We ran GGA-PBEsol on FeRuBi2O6 in R3 (uniaxially strained by +2.4% along [0001]) and found that its atomic volume is 12.3 A^3/atom.